{"compound": "Ti₂CN", "space_group": "I4₁/amd", "system": "oxygen diffusing interstitially, at rest O takes a site of N and pushes that atom out, in the fastest direction, along [001], under 1 bar of O2, as if the solution stayed dilute and no compound formed", "method": "r2SCAN + harmonic transition-state theory", "remark": "not checked against measurements; the lowest interstitial has a host atom off its site, which may take a high barrier to reach; in the undisturbed crystal it would dissolve less, bind to vacancies much more strongly and perhaps move faster; reaching this path from the most stable site may cost more", "log₁₀ of the permeability Φ (atoms m⁻¹ s⁻¹) at 100 °C": -16.9, "log₁₀ of the permeability Φ (atoms m⁻¹ s⁻¹) at 400 °C": -1.6, "log₁₀ of the permeability Φ (atoms m⁻¹ s⁻¹) at 800 °C": 5.5}
{"compound": "TaN", "space_group": "P6̄2m", "system": "iodine diffusing interstitially, at rest I takes a site of N and pushes that atom out, in the fastest direction, along [001], under 1 bar each of HI and H2, as if the solution stayed dilute and no compound formed", "method": "r2SCAN + harmonic transition-state theory", "remark": "not checked against measurements; the small cell strains the interstitial, raising its energy; the small cell strains the saddle, raising its energy; one saddle of the network is mostly a move of host atoms, with an assumed prefactor; a lower path may have been missed", "log₁₀ of the permeability Φ (atoms m⁻¹ s⁻¹) at 100 °C": -212.3, "log₁₀ of the permeability Φ (atoms m⁻¹ s⁻¹) at 400 °C": -110.5, "log₁₀ of the permeability Φ (atoms m⁻¹ s⁻¹) at 800 °C": -63.2}
{"compound": "Pd", "space_group": "Fm3̄m", "system": "bromine diffusing interstitially, under 1 bar each of HBr and H2, as if the solution stayed dilute and no compound formed", "method": "r2SCAN + harmonic transition-state theory", "remark": "not checked against measurements; run without spin, though r2SCAN would give the crystal moments; the small cell strains the interstitial, raising its energy; the small cell strains the saddle, raising its energy; the barrier differs much at the rougher settings that chose the path", "log₁₀ of the permeability Φ (atoms m⁻¹ s⁻¹) at 100 °C": -49.1, "log₁₀ of the permeability Φ (atoms m⁻¹ s⁻¹) at 400 °C": -19.4, "log₁₀ of the permeability Φ (atoms m⁻¹ s⁻¹) at 800 °C": -5.6}
{"compound": "NbC", "space_group": "Fm3̄m", "system": "chlorine diffusing interstitially, at rest Cl takes a site of C and pushes that atom out, under 1 bar each of HCl and H2, as if the solution stayed dilute and no compound formed", "method": "PBEsol + harmonic transition-state theory on rescaled r2SCAN geometries and vibrations", "remark": "not checked against measurements; the defect's cell may have distorted, which slightly raises its energy; the small cell strains the interstitial, raising its energy; the small cell strains the saddle, raising its energy; a lower path may have been missed; reaching this path from the most stable site may cost more", "log₁₀ of the permeability Φ (atoms m⁻¹ s⁻¹) at 100 °C": -140.2, "log₁₀ of the permeability Φ (atoms m⁻¹ s⁻¹) at 400 °C": -70.1, "log₁₀ of the permeability Φ (atoms m⁻¹ s⁻¹) at 800 °C": -37.5}
{"compound": "NiSi", "space_group": "Pnma", "system": "phosphorus diffusing interstitially, at rest P takes a site of Si and pushes that atom out, in the fastest direction, along [010], under 1 bar of P2, as if the solution stayed dilute and no compound formed", "method": "r2SCAN+rVV10 + harmonic transition-state theory on rescaled r2SCAN geometries and vibrations", "remark": "not checked against measurements; the lowest interstitial has a host atom off its site, which may take a high barrier to reach; in the undisturbed crystal it would dissolve less, bind to vacancies much more strongly and perhaps move faster; one saddle of the network is mostly a move of host atoms, with an assumed prefactor; reaching this path from the most stable site may cost more", "log₁₀ of the permeability Φ (atoms m⁻¹ s⁻¹) at 100 °C": -27.5, "log₁₀ of the permeability Φ (atoms m⁻¹ s⁻¹) at 400 °C": -7.7, "log₁₀ of the permeability Φ (atoms m⁻¹ s⁻¹) at 800 °C": 1.7}
{"compound": "Ni₂Si", "space_group": "Pnma", "system": "sulfur diffusing interstitially, in the fastest direction, along [010], under 1 bar of S2, as if the solution stayed dilute and no compound formed", "method": "r2SCAN + harmonic transition-state theory", "remark": "not checked against measurements; the small cell strains the interstitial, raising its energy; the small cell strains the saddle, raising its energy; an unconverged hop may be higher", "log₁₀ of the permeability Φ (atoms m⁻¹ s⁻¹) at 100 °C": -37.8, "log₁₀ of the permeability Φ (atoms m⁻¹ s⁻¹) at 400 °C": -13.5, "log₁₀ of the permeability Φ (atoms m⁻¹ s⁻¹) at 800 °C": -2.1}
{"compound": "IrSi", "space_group": "Pnma", "system": "iodine diffusing interstitially, at rest I takes a site of Si and pushes that atom out, in the fastest direction, along [001], under 1 bar of I2, as if the solution stayed dilute and no compound formed", "method": "RPBE + harmonic transition-state theory on rescaled r2SCAN geometries and vibrations", "remark": "not checked against measurements; the lowest interstitial has a host atom off its site, which may take a high barrier to reach; the small cell strains the interstitial, raising its energy; the small cell strains the saddle, raising its energy; one saddle of the network is mostly a move of host atoms, with an assumed prefactor; a lower path may have been missed; reaching this path from the most stable site may cost more", "log₁₀ of the permeability Φ (atoms m⁻¹ s⁻¹) at 100 °C": -97.0, "log₁₀ of the permeability Φ (atoms m⁻¹ s⁻¹) at 400 °C": -46.2, "log₁₀ of the permeability Φ (atoms m⁻¹ s⁻¹) at 800 °C": -22.6}
{"compound": "V₂AlC", "space_group": "P6₃/mmc", "system": "chlorine diffusing interstitially, in the fastest direction, within the (001) plane, under 1 bar each of HCl and H2, as if the solution stayed dilute and no compound formed", "method": "RPBE + harmonic transition-state theory on rescaled r2SCAN geometries and vibrations", "remark": "not checked against measurements; one saddle of the network is mostly a move of host atoms, with an assumed prefactor", "log₁₀ of the permeability Φ (atoms m⁻¹ s⁻¹) at 100 °C": -64.7, "log₁₀ of the permeability Φ (atoms m⁻¹ s⁻¹) at 400 °C": -28.3, "log₁₀ of the permeability Φ (atoms m⁻¹ s⁻¹) at 800 °C": -11.4}
{"compound": "Ti2AlN", "space_group": "P63/mmc", "system": "B migration by the interstitial mechanism, in the fastest direction, within the (001) plane, under 1 bar each of B2H6 and H2, as if the solution stayed dilute and no compound formed", "method": "RPBE + harmonic transition-state theory on rescaled r2SCAN geometries and vibrations", "remark": "not checked against measurements; beyond the dilute limit, so only a formal value", "log₁₀ of the permeability Φ (atoms m⁻¹ s⁻¹) at 800 °C": 18.5}
{"compound": "RhSi", "space_group": "Pnma", "system": "Cl migration by the interstitial mechanism, at rest Cl takes a site of Si and pushes that atom out, in the fastest direction, along [010], under 1 bar of Cl2, as if the solution stayed dilute and no compound formed", "method": "RPBE + harmonic transition-state theory on rescaled r2SCAN geometries and vibrations", "remark": "not checked against measurements; the small cell strains the saddle, raising its energy; one hop wasn't confirmed by a DFT saddle, so a barrier may be higher", "log₁₀ of the permeability Φ (atoms m⁻¹ s⁻¹) at 100 °C": -66.0, "log₁₀ of the permeability Φ (atoms m⁻¹ s⁻¹) at 400 °C": -28.7, "log₁₀ of the permeability Φ (atoms m⁻¹ s⁻¹) at 800 °C": -11.4}
{"compound": "NbAl₃", "space_group": "I4/mmm", "system": "sulfur diffusing interstitially, in the fastest direction, nearly isotropic, under 1 bar of S2, as if the solution stayed dilute and no compound formed", "method": "RPBE + harmonic transition-state theory on rescaled r2SCAN geometries and vibrations", "remark": "not checked against measurements; reaching this path from the most stable site may cost more", "log₁₀ of the permeability Φ (atoms m⁻¹ s⁻¹) at 100 °C": -40.3, "log₁₀ of the permeability Φ (atoms m⁻¹ s⁻¹) at 400 °C": -14.5, "log₁₀ of the permeability Φ (atoms m⁻¹ s⁻¹) at 800 °C": -2.3}
{"compound": "AuAl2", "space_group": "Fm-3m", "system": "Br migration by the interstitial mechanism, under 1 bar each of HBr and H2, as if the solution stayed dilute and no compound formed", "method": "r2SCAN+rVV10 + harmonic transition-state theory on rescaled r2SCAN geometries and vibrations", "remark": "not checked against measurements; the lowest interstitial has a host atom off its site, which may take a high barrier to reach; in the undisturbed crystal it would dissolve less, bind to vacancies much more strongly and perhaps move faster; the barrier differs much at the rougher settings that chose the path; reaching this path from the most stable site may cost more", "log₁₀ of the permeability Φ (atoms m⁻¹ s⁻¹) at 100 °C": -38.5, "log₁₀ of the permeability Φ (atoms m⁻¹ s⁻¹) at 400 °C": -13.6, "log₁₀ of the permeability Φ (atoms m⁻¹ s⁻¹) at 800 °C": -2.0}
{"compound": "TiAlN₂", "space_group": "I4₁/amd", "system": "sulfur diffusing interstitially, at rest S takes a site of N and pushes that atom out, in the fastest direction, within the (001) plane, under 1 bar of S2, as if the solution stayed dilute and no compound formed", "method": "r2SCAN+rVV10 + harmonic transition-state theory on rescaled r2SCAN geometries and vibrations", "remark": "not checked against measurements; the small cell strains the interstitial, raising its energy; the small cell strains the saddle, raising its energy; one saddle of the network is mostly a move of host atoms, with an assumed prefactor; a lower path may have been missed", "log₁₀ of the permeability Φ (atoms m⁻¹ s⁻¹) at 100 °C": -106.4, "log₁₀ of the permeability Φ (atoms m⁻¹ s⁻¹) at 400 °C": -51.5, "log₁₀ of the permeability Φ (atoms m⁻¹ s⁻¹) at 800 °C": -25.8}
{"compound": "NbN", "space_group": "P6̄m2", "system": "oxygen diffusing interstitially, in the fastest direction, along [001], under 1 bar each of H2O and H2, as if the solution stayed dilute and no compound formed", "method": "PBEsol + harmonic transition-state theory on rescaled r2SCAN geometries and vibrations", "remark": "not checked against measurements; a lower path may have been missed", "log₁₀ of the permeability Φ (atoms m⁻¹ s⁻¹) at 100 °C": -56.7, "log₁₀ of the permeability Φ (atoms m⁻¹ s⁻¹) at 400 °C": -22.4, "log₁₀ of the permeability Φ (atoms m⁻¹ s⁻¹) at 800 °C": -6.4}